Relaxed structures from a DFT study of these cases:
- an N dangling bond (backed by three Ga) with added F near the interface of Si3N4 on the polar faces of GaN
- an N dangling bond (backed by three Ga) near the interface of Si3N4 on the polar faces of GaN

They can include metastable forms and reference structures, such as a clean host or a free molecule. Learned potentials proposed many of the starting structures, and made any amorphous part.

A periodic cell (FGa75H20N146Si50, charge +1, net moment 1 μB), relaxed in r2SCAN:
292
Lattice="11.4786 0 0 -0.4415 11.4701 0 -0.2932 -0.2245 23.9293" pbc="T T T"
H 7.232 10.292 0.019
N 10.158 1.229 0.443
N 0.039 6.631 0.536
N 9.183 4.401 0.683
N 6.989 1.962 0.791
N 3.839 2.705 0.835
N 0.763 3.564 0.834
N 6.129 4.979 0.765
N 10.538 9.637 0.797
N 4.291 11.076 0.767
N 1.678 0.431 0.852
N 3.053 5.768 0.881
N 8.305 7.351 0.928
N 5.257 8.076 0.896
N 2.138 8.854 1.019
N 7.409 10.398 1.008
Ga 8.734 2.494 1.25
Ga 10.135 7.838 1.349
Ga 9.221 10.971 1.315
Ga 6.524 0.271 1.444
Ga 0.395 1.683 1.364
Ga 5.691 3.167 1.409
Ga 10.947 4.868 1.418
Ga 4.753 6.259 1.42
Ga 1.762 6.982 1.416
Ga 3.37 0.894 1.455
Ga 2.584 4.067 1.469
Ga 7.846 5.556 1.462
Ga 3.95 9.347 1.532
Ga 0.796 10.218 1.458
Ga 6.999 8.608 1.56
N 0.353 1.74 3.341
N 8.794 2.5 3.267
N 10.966 4.829 3.338
N 10.107 7.843 3.313
N 9.215 10.933 3.297
N 6.528 0.192 3.397
N 3.472 0.942 3.407
N 5.652 3.256 3.369
N 2.57 3.996 3.41
N 7.874 5.545 3.381
N 4.812 6.312 3.388
N 1.69 7.078 3.385
N 3.913 9.362 3.441
N 0.806 10.129 3.409
N 7 8.607 3.463
Ga 1.681 0.46 4.009
Ga 10.088 1.232 3.993
Ga 7.011 1.991 3.959
Ga 3.902 2.728 4.031
Ga 0.8 3.507 4.002
Ga 9.209 4.261 3.982
Ga 6.102 5.023 4.022
Ga 3.028 5.794 4.001
Ga -0.062 6.595 4.03
Ga 8.35 7.33 4.018
Ga 2.12 8.858 4.044
Ga 10.516 9.642 3.993
Ga 7.451 10.424 4.006
Ga 5.233 8.074 4.071
Ga 4.344 11.16 4.07
N 7.007 1.981 5.931
N 9.215 4.268 5.934
N 10.524 9.641 5.948
N 1.688 0.456 5.975
N 10.093 1.218 5.957
N 3.902 2.736 5.982
N 0.809 3.506 5.958
N 6.114 5.026 5.964
N 3.023 5.796 5.96
N -0.069 6.576 5.973
N 8.343 7.338 5.958
N 5.227 8.087 6.001
N 2.129 8.868 5.986
N 7.452 10.408 5.959
N 4.342 11.156 6.009
Ga 6.561 0.203 6.601
Ga 3.446 0.961 6.63
Ga 0.377 1.728 6.629
Ga 8.763 2.486 6.585
Ga 5.674 3.237 6.593
Ga 2.576 4.014 6.606
Ga 10.978 4.781 6.595
Ga 7.884 5.546 6.563
Ga 4.786 6.291 6.607
Ga 1.711 7.076 6.601
Ga 10.1 7.871 6.608
Ga 7.006 8.619 6.578
Ga 3.896 9.365 6.618
Ga 0.806 10.147 6.626
Ga 9.213 10.907 6.612
N 8.76 2.489 8.539
N 5.668 3.229 8.547
N 10.993 4.782 8.547
N 7.881 5.558 8.501
N 1.72 7.078 8.543
N 6.999 8.619 8.522
N 6.55 0.187 8.563
N 3.447 0.96 8.585
N 0.39 1.721 8.602
N 2.578 4.009 8.566
N 4.789 6.279 8.555
N 10.11 7.896 8.555
N 3.894 9.349 8.557
N 0.818 10.142 8.598
N 9.216 10.903 8.572
Ga 9.205 4.293 9.126
Ga -0.054 6.593 9.138
Ga 8.335 7.346 9.12
Ga 5.237 8.075 9.139
Ga 10.087 1.22 9.195
Ga 6.997 1.97 9.185
Ga 3.9 2.741 9.215
Ga 0.832 3.505 9.241
Ga 6.132 5.009 9.155
Ga 3.015 5.79 9.2
Ga 2.135 8.851 9.22
Ga 7.447 10.389 9.185
Ga 4.321 11.133 9.175
Ga 1.707 0.436 9.286
Ga 10.546 9.673 9.281
N 8.347 7.367 11.035
N 10.068 1.235 11.137
N 9.199 4.331 11.051
N 6.145 4.976 11.112
N -0.057 6.626 11.059
N 5.249 8.036 11.078
N 4.281 11.083 11.113
N 6.997 1.95 11.156
N 3.902 2.745 11.179
N 0.831 3.519 11.246
N 3.009 5.788 11.156
N 2.149 8.821 11.18
N 7.436 10.384 11.153
N 1.721 0.421 11.274
N 10.558 9.734 11.315
Ga 10.96 4.86 11.648
Ga 6.483 0.142 11.704
Ga 8.778 2.555 11.694
Ga 7.877 5.615 11.711
Ga 4.804 6.244 11.698
Ga 10.093 7.89 11.725
Ga 7.003 8.579 11.698
Ga 3.935 9.273 11.744
Ga 5.677 3.208 11.763
Ga 1.676 7.043 11.809
Ga 3.496 0.948 11.863
Ga 0.351 1.702 11.856
Ga 2.609 4.034 11.9
Ga 9.133 10.99 11.861
Ga 0.929 10.093 12
H 3.787 1.114 13.446
H 0.207 1.527 13.396
N 6.119 -0.029 13.537
N 8.944 2.941 13.548
N 10.786 5.191 13.581
N 8.075 5.767 13.633
N 5.006 6.091 13.603
N 10.001 7.81 13.624
N 6.987 8.273 13.59
N 1.415 7.093 13.742
N 4.062 8.666 13.741
N 2.983 4.24 13.82
N 9.042 -0.023 13.925
N 5.594 3.119 13.878
H -0.024 4.525 13.995
N 1.565 9.786 13.952
H 6.573 3.359 14.081
Si 9.144 4.562 14.079
Si 8.405 7.41 14.146
H 4.265 9.605 14.12
Si 5.5 7.607 14.193
Si -0.22 6.823 14.259
H 0.455 2.665 14.444
Si 4.607 4.634 14.371
Si 2.391 8.317 14.479
H 9.342 10.951 14.472
Si 5.627 1.303 14.557
Si 6.978 11.148 14.606
Si 8.848 1.696 14.699
N 0.548 3.404 15.148
Si 0.901 10.585 15.239
N 7.27 1.349 15.269
Si 2.152 3.927 15.295
N 1.534 0.796 15.485
N 9.196 4.318 15.748
N 10.679 10.638 15.668
N 4.666 0.47 15.887
N 10.105 1.827 15.9
N 3.341 2.764 15.868
N 5.702 7.633 15.903
N 8.476 7.847 15.853
N 6.595 10.157 15.918
N -0.386 6.777 16.006
N 4.736 4.825 16.094
Si 10.605 3.453 16.172
N 2.814 8.028 16.166
Si -0.094 0.797 16.271
Si 3.031 1.162 16.255
H 9.038 5.111 16.355
N 1.962 5.263 16.404
Si 7.048 8.574 16.438
Si 9.812 7.575 16.896
Si 4.387 7.924 16.897
N 1.3 10.024 16.88
Si 5.287 10.861 16.91
H 6.45 2.055 17.047
Si 4.574 3.343 16.989
Si 0.493 5.746 17.149
Si 3.461 5.395 17.205
Si -0.352 10.191 17.289
N 4.256 9.578 17.512
N 11.08 4.201 17.606
Si 2.518 9.161 17.589
N 5.723 2.354 17.705
H 6.824 6.037 17.834
N 2.609 1.349 17.906
N 10.315 8.909 17.932
N -0.126 0.311 17.994
N 9.412 6.429 18.094
N 4.08 6.693 18.098
N 7.1 8.758 18.148
N 6.878 0.115 18.155
N 3.509 3.985 18.184
H 2.016 0.623 18.285
H 8.757 2.125 18.635
N 0.608 6.734 18.573
Si 7.94 5.98 18.792
Si 2.682 2.713 18.94
Si 7.389 10.354 18.869
Si 10.069 3.876 19.049
Si 5.942 1.27 19.144
N 9.655 2.195 19.109
N 8.365 4.416 19.334
N 2.11 8.837 19.309
Si 10.378 0.68 19.415
Si 10.583 6.504 19.384
N 8.994 10.668 19.491
Si 10.118 9.295 19.631
Si 6.518 8.12 19.715
Si 4.293 6.275 19.826
N 5.008 -0.053 19.924
Si 1.615 7.251 19.909
N 1.305 3.019 19.954
N 3.821 2.288 20.119
N 10.938 4.963 20.073
N 5.435 4.891 20.155
N 7.51 6.851 20.247
N 2.58 5.847 20.251
N 9.883 7.772 20.308
N 4.911 7.921 20.262
N 6.66 9.751 20.309
N 6.413 2.469 20.361
Si 7.127 4.031 20.436
N 2.145 0.319 20.474
Si 1.731 10.062 20.55
Si 1.135 4.643 20.61
N -0.015 9.872 20.587
Si 3.786 0.712 20.787
Si 4.905 3.355 20.755
Si 4.806 9.75 20.777
Si 1.137 1.588 21.047
N 10.997 0.927 21.13
H -0.376 10.671 21.124
N 0.661 7.316 21.469
Si 8.695 7.364 21.482
H 0.184 8.217 21.481
N 3.175 9.926 21.594
Si 7.269 10.09 21.917
N 8.372 0.28 22.141
N 7.367 4.298 22.173
N 0.787 4.82 22.32
N 8.205 8.737 22.327
N 4.524 3.629 22.411
N 9.554 6.019 22.36
N 5.539 10.145 22.392
H 7.57 0.818 22.494
N 4.081 0.93 22.465
Si 9.809 1.253 22.498
N 1.68 2.289 22.532
N 10.127 3.028 22.517
H 5.496 6.113 22.56
Si -0.154 6.227 22.637
Si 8.973 4.389 22.837
Si 5.79 4.717 22.946
Si 4.053 10.815 22.942
Si 3.434 2.395 23.041
Si 0.387 3.342 23.04
F 1.848 8.653 23.483
H 10.215 9.409 23.704
H 7.956 7.283 23.846
H 4.992 7.915 23.806

A periodic cell (FGa75H20N146Si50), relaxed in HSE06:
292
Lattice="11.4786 0 0 -0.4415 11.4701 0 -0.2932 -0.2245 23.9293" pbc="T T T"
H 7.233 10.298 0.021
N 10.156 1.233 0.446
N 0.032 6.635 0.533
N 9.18 4.407 0.681
N 6.988 1.966 0.818
N 3.836 2.71 0.834
N 0.76 3.568 0.832
N 6.127 4.984 0.763
N 10.533 9.642 0.807
N 4.291 11.076 0.764
N 1.675 0.435 0.875
N 3.05 5.773 0.894
N 8.304 7.359 0.928
N 5.255 8.08 0.907
N 2.137 8.86 1.005
N 7.406 10.401 1.008
Ga 8.735 2.5 1.25
Ga 9.217 10.977 1.319
Ga 6.521 0.271 1.445
Ga 0.393 1.69 1.364
Ga 5.685 3.175 1.407
Ga 10.945 4.875 1.41
Ga 4.748 6.26 1.423
Ga 1.758 6.987 1.411
Ga 10.133 7.841 1.351
Ga 3.371 0.899 1.452
Ga 2.581 4.074 1.467
Ga 7.842 5.562 1.455
Ga 3.946 9.351 1.537
Ga 0.794 10.22 1.466
Ga 6.997 8.613 1.563
N 0.348 1.747 3.344
N 8.793 2.506 3.271
N 10.963 4.836 3.335
N 10.103 7.848 3.318
N 9.211 10.94 3.303
N 6.525 0.195 3.401
N 3.472 0.947 3.407
N 5.648 3.263 3.37
N 2.565 3.999 3.412
N 7.871 5.551 3.378
N 4.811 6.318 3.393
N 1.685 7.086 3.384
N 3.909 9.367 3.445
N 0.802 10.132 3.415
N 6.998 8.613 3.467
Ga 1.679 0.466 4.006
Ga 10.085 1.239 3.997
Ga 7.008 1.997 3.955
Ga 3.898 2.733 4.032
Ga 0.796 3.514 4.002
Ga 9.207 4.268 3.981
Ga 6.1 5.029 4.023
Ga 3.024 5.8 3.995
Ga -0.065 6.599 4.031
Ga 8.347 7.334 4.02
Ga 2.116 8.862 4.048
Ga 10.512 9.647 3.998
Ga 7.448 10.429 4.011
Ga 5.23 8.079 4.074
Ga 4.341 11.165 4.073
N 7.003 1.986 5.929
N 9.211 4.275 5.933
N 1.684 0.462 5.974
N 10.088 1.223 5.96
N 3.898 2.742 5.982
N 0.804 3.512 5.958
N 6.112 5.032 5.964
N 3.019 5.803 5.957
N -0.073 6.582 5.974
N 8.339 7.343 5.961
N 5.224 8.093 6.004
N 2.126 8.874 5.989
N 10.519 9.646 5.952
N 7.448 10.414 5.963
N 4.339 11.161 6.012
Ga 6.557 0.21 6.606
Ga 3.443 0.967 6.633
Ga 0.374 1.734 6.63
Ga 8.758 2.493 6.587
Ga 5.67 3.242 6.594
Ga 2.573 4.021 6.605
Ga 10.974 4.787 6.597
Ga 7.881 5.552 6.567
Ga 4.782 6.296 6.608
Ga 1.708 7.081 6.603
Ga 10.096 7.876 6.612
Ga 7.002 8.624 6.584
Ga 3.893 9.371 6.623
Ga 0.802 10.153 6.629
Ga 9.208 10.913 6.619
N 8.755 2.496 8.539
N 5.664 3.235 8.545
N 10.989 4.789 8.547
N 7.877 5.564 8.503
N 1.714 7.085 8.542
N 6.995 8.626 8.526
N 6.546 0.194 8.566
N 3.444 0.965 8.584
N 0.385 1.728 8.6
N 2.575 4.017 8.562
N 4.786 6.286 8.552
N 10.105 7.902 8.558
N 3.89 9.355 8.559
N 0.812 10.147 8.597
N 9.21 10.909 8.577
Ga 9.202 4.299 9.131
Ga -0.057 6.599 9.144
Ga 8.331 7.352 9.126
Ga 5.232 8.079 9.146
Ga 10.082 1.228 9.198
Ga 6.99 1.978 9.191
Ga 3.896 2.749 9.221
Ga 0.831 3.513 9.245
Ga 6.126 5.014 9.161
Ga 3.011 5.798 9.204
Ga 2.131 8.857 9.225
Ga 7.44 10.396 9.195
Ga 4.317 11.14 9.183
Ga 1.703 0.441 9.286
Ga 10.542 9.678 9.29
N 8.342 7.373 11.039
N 10.061 1.241 11.136
N 9.197 4.337 11.054
N 6.141 4.979 11.111
N 3.004 5.8 11.148
N -0.062 6.631 11.062
N 5.245 8.042 11.081
N 4.278 11.088 11.117
N 6.991 1.959 11.157
N 3.895 2.754 11.174
N 0.828 3.526 11.239
N 2.144 8.829 11.18
N 7.428 10.391 11.163
N 1.715 0.424 11.263
N 10.551 9.739 11.32
Ga 6.475 0.155 11.719
Ga 8.772 2.561 11.699
Ga 10.959 4.864 11.654
Ga 7.87 5.618 11.718
Ga 4.797 6.246 11.709
Ga 10.089 7.893 11.734
Ga 6.997 8.582 11.708
Ga 0.351 1.71 11.848
Ga 5.665 3.213 11.778
Ga 1.673 7.049 11.818
Ga 3.93 9.276 11.751
Ga 3.488 0.959 11.864
Ga 2.604 4.05 11.925
Ga 9.126 10.999 11.868
Ga 0.928 10.101 12.008
H 3.74 1.109 13.446
H 0.209 1.514 13.39
N 8.947 2.945 13.549
N 6.109 0.009 13.552
N 10.797 5.191 13.586
N 8.085 5.765 13.632
N 5.017 6.087 13.603
N 9.993 7.808 13.628
N 6.982 8.267 13.595
N 1.396 7.127 13.738
N 4.058 8.668 13.741
N 2.95 4.272 13.8
N 9.028 -0.006 13.937
N 5.578 3.123 13.873
H -0.015 4.529 14.009
N 1.569 9.81 13.954
H 6.547 3.378 14.091
Si 9.157 4.566 14.078
H 4.265 9.6 14.127
Si 8.399 7.405 14.15
Si 5.495 7.596 14.194
Si -0.222 6.829 14.262
Si 4.553 4.637 14.361
H 0.458 2.65 14.461
Si 2.382 8.332 14.479
H 9.325 10.971 14.487
Si 5.612 1.333 14.587
Si 6.963 11.177 14.621
Si 8.844 1.712 14.712
N 0.559 3.393 15.154
Si 0.903 10.596 15.248
N 7.266 1.37 15.286
Si 2.18 3.904 15.272
N 1.531 0.802 15.505
N 9.208 4.316 15.743
N 10.681 10.646 15.67
N 3.374 2.737 15.844
N 4.666 0.463 15.904
N 10.109 1.831 15.904
N 5.695 7.639 15.903
N 8.469 7.846 15.855
N 6.591 10.166 15.921
N -0.394 6.774 16.007
N 4.703 4.827 16.089
Si 10.619 3.453 16.169
N 2.808 8.036 16.165
Si -0.09 0.801 16.278
Si 3.029 1.176 16.279
H 9.05 5.102 16.357
N 1.95 5.246 16.402
Si 7.04 8.58 16.433
Si 9.807 7.572 16.895
Si 4.38 7.922 16.897
N 1.294 10.024 16.884
Si 5.279 10.861 16.915
Si 4.538 3.336 16.982
H 6.422 2.051 17.052
Si 0.489 5.74 17.147
Si 3.444 5.386 17.205
Si -0.357 10.193 17.29
N 4.25 9.573 17.516
N 11.069 4.206 17.608
Si 2.515 9.158 17.586
N 5.7 2.355 17.71
H 6.816 6.048 17.84
N 2.596 1.355 17.923
N 10.308 8.909 17.926
N -0.137 0.309 17.997
N 9.407 6.425 18.09
N 4.064 6.693 18.096
N 7.091 8.764 18.146
N 6.862 0.118 18.16
N 3.506 3.995 18.203
H 2.05 0.615 18.335
N 0.602 6.736 18.57
H 8.747 2.136 18.669
Si 7.935 5.988 18.795
Si 2.682 2.723 18.944
Si 7.379 10.358 18.866
Si 10.064 3.887 19.046
Si 5.923 1.282 19.139
N 9.656 2.204 19.114
N 8.358 4.423 19.338
N 2.107 8.837 19.309
Si 10.373 0.681 19.414
Si 10.575 6.512 19.381
N 8.985 10.671 19.488
Si 10.11 9.295 19.624
Si 6.508 8.119 19.709
Si 4.28 6.276 19.817
N 5.004 -0.047 19.93
Si 1.605 7.252 19.909
N 1.303 3.029 19.962
N 3.811 2.286 20.135
N 10.932 4.971 20.073
N 5.427 4.9 20.179
N 7.495 6.849 20.247
N 2.57 5.853 20.255
N 9.876 7.779 20.302
N 4.902 7.926 20.255
N 6.652 9.75 20.306
N 6.403 2.483 20.357
Si 7.109 4.051 20.434
N 2.138 0.321 20.485
Si 1.724 10.064 20.543
Si 1.129 4.656 20.605
N -0.019 9.881 20.569
Si 3.779 0.707 20.794
Si 4.898 3.356 20.756
Si 4.803 9.756 20.77
Si 1.136 1.6 21.044
N 10.995 0.933 21.134
H -0.375 10.685 21.098
N 0.66 7.319 21.47
Si 8.688 7.37 21.464
H 0.151 8.201 21.451
N 3.175 9.941 21.587
Si 7.267 10.086 21.909
N 8.377 0.272 22.148
N 7.363 4.302 22.174
N 0.778 4.823 22.318
N 8.195 8.733 22.325
N 4.522 3.627 22.416
N 9.546 6.024 22.357
N 5.538 10.147 22.387
H 7.57 0.818 22.466
N 4.074 0.931 22.474
Si 9.811 1.254 22.497
N 1.675 2.294 22.536
N 10.122 3.029 22.524
H 5.489 6.117 22.566
Si -0.163 6.23 22.622
Si 8.97 4.395 22.833
Si 5.786 4.719 22.937
Si 4.054 10.817 22.935
Si 3.429 2.398 23.037
Si 0.381 3.347 23.036
F 1.861 8.672 23.501
H 10.21 9.414 23.716
H 7.962 7.298 23.849
H 4.99 7.917 23.819

A periodic cell (FGa75H20N146Si50, charge -1, net moment 1 μB), relaxed in HSE06:
292
Lattice="11.4786 0 0 -0.4415 11.4701 0 -0.2932 -0.2245 23.9293" pbc="T T T"
H 7.217 10.338 0.031
N 10.174 1.248 0.46
N 0.036 6.638 0.531
N 9.193 4.416 0.688
N 7.011 1.977 0.839
N 3.859 2.724 0.85
N 0.771 3.586 0.846
N 6.142 4.992 0.763
N 10.548 9.654 0.79
N 4.339 11.096 0.793
N 1.702 0.478 0.932
N 3.071 5.775 0.891
N 8.323 7.369 0.928
N 5.284 8.085 0.902
N 7.431 10.415 1.016
N 2.171 8.866 1.072
Ga 8.758 2.509 1.253
Ga 10.153 7.857 1.342
Ga 9.241 10.988 1.314
Ga 0.405 1.711 1.379
Ga 5.704 3.186 1.411
Ga 10.957 4.89 1.413
Ga 4.767 6.27 1.416
Ga 1.783 7.012 1.353
Ga 0.837 10.222 1.368
Ga 6.549 0.282 1.467
Ga 3.409 0.911 1.462
Ga 2.595 4.081 1.47
Ga 7.856 5.574 1.452
Ga 3.961 9.358 1.509
Ga 7.02 8.627 1.559
N 8.808 2.514 3.282
N 10.974 4.844 3.341
N 10.116 7.856 3.313
N 9.228 10.946 3.304
N 6.548 0.204 3.421
N 3.497 0.955 3.421
N 0.357 1.76 3.361
N 5.664 3.271 3.379
N 2.579 4.005 3.417
N 7.885 5.558 3.38
N 4.827 6.324 3.391
N 1.699 7.088 3.364
N 3.935 9.374 3.438
N 0.819 10.136 3.378
N 7.016 8.619 3.467
Ga 1.693 0.464 3.976
Ga 10.097 1.244 4
Ga 7.024 2.006 3.96
Ga 3.912 2.741 4.035
Ga 0.809 3.523 4.006
Ga 9.22 4.276 3.983
Ga 6.113 5.037 4.022
Ga 3.035 5.81 3.982
Ga -0.047 6.61 4.019
Ga 8.364 7.341 4.016
Ga 2.131 8.87 4.012
Ga 10.539 9.656 3.978
Ga 7.469 10.433 4.013
Ga 5.246 8.087 4.066
Ga 4.359 11.167 4.073
N 7.013 1.989 5.938
N 9.22 4.278 5.938
N 10.532 9.649 5.943
N 1.694 0.461 5.963
N 10.096 1.224 5.967
N 3.907 2.746 5.988
N 0.814 3.516 5.963
N 6.121 5.035 5.967
N 3.028 5.807 5.952
N -0.063 6.585 5.969
N 8.349 7.346 5.961
N 5.235 8.095 6.001
N 2.136 8.876 5.97
N 7.46 10.414 5.968
N 4.35 11.162 6.016
Ga 6.567 0.21 6.606
Ga 3.449 0.967 6.627
Ga 0.385 1.732 6.624
Ga 8.767 2.494 6.589
Ga 5.679 3.245 6.595
Ga 2.582 4.026 6.604
Ga 10.984 4.792 6.595
Ga 7.889 5.555 6.566
Ga 4.788 6.299 6.604
Ga 1.718 7.088 6.594
Ga 10.108 7.88 6.606
Ga 7.01 8.625 6.584
Ga 3.898 9.37 6.615
Ga 0.815 10.153 6.617
Ga 9.221 10.911 6.617
N 8.759 2.492 8.542
N 5.667 3.233 8.547
N 10.993 4.787 8.547
N 7.879 5.561 8.504
N 1.718 7.085 8.539
N 6.996 8.623 8.528
N 6.55 0.19 8.568
N 3.446 0.962 8.583
N 0.389 1.724 8.599
N 2.579 4.016 8.563
N 4.788 6.284 8.551
N 10.109 7.901 8.557
N 3.891 9.351 8.556
N 0.816 10.143 8.592
N 9.215 10.903 8.578
Ga 9.206 4.296 9.128
Ga -0.053 6.597 9.143
Ga 8.334 7.35 9.125
Ga 5.231 8.077 9.147
Ga 10.087 1.222 9.198
Ga 6.992 1.974 9.192
Ga 3.898 2.746 9.222
Ga 0.835 3.509 9.243
Ga 6.127 5.012 9.161
Ga 3.012 5.796 9.206
Ga 2.132 8.856 9.228
Ga 7.444 10.392 9.198
Ga 4.319 11.135 9.183
Ga 1.706 0.435 9.286
Ga 10.548 9.675 9.293
N 9.196 4.328 11.048
N 8.337 7.366 11.037
N 10.059 1.23 11.136
N 6.136 4.971 11.11
N -0.064 6.625 11.061
N 5.237 8.034 11.081
N 4.276 11.079 11.118
N 6.987 1.951 11.157
N 3.893 2.747 11.175
N 0.827 3.518 11.236
N 3 5.794 11.151
N 2.139 8.824 11.185
N 7.424 10.382 11.166
N 1.712 0.413 11.264
N 10.55 9.732 11.326
Ga 6.471 0.147 11.725
Ga 8.769 2.552 11.694
Ga 10.957 4.855 11.653
Ga 7.868 5.608 11.713
Ga 4.794 6.237 11.715
Ga 10.083 7.885 11.737
Ga 6.988 8.572 11.71
Ga 0.35 1.701 11.848
Ga 5.662 3.205 11.785
Ga 1.669 7.044 11.827
Ga 3.923 9.268 11.763
Ga 3.484 0.95 11.866
Ga 2.601 4.042 11.932
Ga 9.122 10.989 11.878
Ga 0.926 10.093 12.03
H 3.719 1.094 13.445
H 0.21 1.506 13.39
N 8.933 2.931 13.541
N 6.102 0 13.556
N 10.788 5.174 13.58
N 8.073 5.743 13.623
N 5.007 6.073 13.607
N 9.974 7.787 13.628
N 6.962 8.246 13.591
N 1.384 7.115 13.743
N 4.041 8.653 13.749
N 2.944 4.256 13.806
N 9.021 -0.025 13.939
N 5.57 3.111 13.879
H -0.025 4.513 14.009
N 1.561 9.793 13.976
H 6.539 3.365 14.099
Si 9.148 4.549 14.075
Si 8.377 7.382 14.145
H 4.247 9.582 14.143
Si 5.474 7.584 14.204
Si -0.235 6.811 14.261
Si 4.543 4.625 14.372
H 0.455 2.641 14.464
Si 2.366 8.315 14.51
H 9.322 10.957 14.494
Si 5.608 1.32 14.601
Si 6.954 11.161 14.631
Si 8.838 1.699 14.708
N 0.552 3.387 15.153
N 7.263 1.357 15.287
Si 2.174 3.892 15.283
Si 0.908 10.572 15.285
N 1.534 0.782 15.513
N 9.2 4.301 15.739
N 10.686 10.63 15.673
N 8.429 7.803 15.844
N 4.656 0.452 15.906
N 10.108 1.822 15.878
N 3.359 2.723 15.859
N 5.659 7.635 15.91
N 6.571 10.149 15.923
N -0.409 6.748 15.997
N 4.69 4.814 16.099
Si 10.612 3.44 16.17
N 2.778 8.027 16.193
Si -0.099 0.787 16.27
Si 3.02 1.16 16.298
H 9.035 5.082 16.358
N 1.945 5.234 16.408
Si 7.014 8.559 16.439
Si 9.78 7.546 16.868
Si 4.342 7.923 16.911
N 1.286 10.005 16.935
Si 5.255 10.848 16.928
Si 4.524 3.324 16.994
H 6.422 2.051 17.073
Si 3.434 5.375 17.224
Si 0.485 5.732 17.151
Si -0.368 10.193 17.317
N 4.228 9.565 17.544
N 11.067 4.191 17.608
N 5.692 2.355 17.719
Si 2.489 9.156 17.709
H 6.815 6.026 17.845
N 2.607 1.326 17.946
N 10.236 8.895 17.853
N -0.158 0.327 17.968
N 9.403 6.402 18.077
N 4.055 6.683 18.111
N 7.068 8.75 18.147
N 6.824 0.113 18.152
N 3.493 3.978 18.216
H 2.134 0.559 18.402
N 0.605 6.741 18.564
H 8.715 2.128 18.802
Si 7.939 5.97 18.797
Si 7.34 10.358 18.856
Si 2.693 2.694 18.971
N 9.671 2.19 19.133
Si 10.072 3.867 19.054
Si 5.893 1.278 19.155
N 8.365 4.409 19.348
Si 10.389 0.651 19.414
Si 10.578 6.502 19.365
N 2.122 8.824 19.435
N 8.935 10.677 19.439
Si 10.037 9.275 19.533
Si 6.506 8.102 19.718
Si 4.276 6.272 19.836
Si 1.604 7.255 19.931
N 5.028 -0.058 19.955
N 1.322 3.01 19.992
N 3.84 2.239 20.137
N 10.945 4.964 20.067
N 5.425 4.884 20.187
N 7.502 6.834 20.246
N -0.093 9.977 20.242
N 2.56 5.841 20.271
N 9.877 7.769 20.279
N 4.913 7.904 20.282
N 6.663 9.732 20.316
N 6.417 2.475 20.366
Si 7.11 4.045 20.44
N 2.145 0.291 20.566
Si 1.141 4.645 20.612
Si 3.784 0.647 20.836
Si 4.903 3.334 20.764
Si 4.841 9.764 20.809
Si 1.609 10.029 20.854
H -0.505 10.62 20.924
Si 1.151 1.572 21.083
N 10.998 0.936 21.152
H 0.091 8.17 21.443
N 0.648 7.322 21.49
Si 8.703 7.36 21.452
N 3.288 9.958 21.643
Si 7.313 10.082 21.911
N 8.415 0.27 22.153
N 7.371 4.299 22.181
N 0.783 4.827 22.324
N 8.231 8.722 22.322
N 4.527 3.63 22.422
N 9.551 6.018 22.355
F 0.978 9.853 22.395
N 5.623 10.17 22.428
H 7.6 0.799 22.473
N 4.116 0.942 22.506
Si 9.838 1.258 22.495
N 10.135 3.036 22.541
N 1.689 2.301 22.565
H 5.497 6.12 22.565
Si -0.166 6.227 22.624
Si 8.979 4.393 22.836
Si 5.793 4.721 22.934
Si 0.395 3.354 23.049
Si 4.126 10.831 22.962
Si 3.444 2.397 23.052
H 10.222 9.42 23.699
H 7.982 7.311 23.847
H 5.025 7.92 23.814
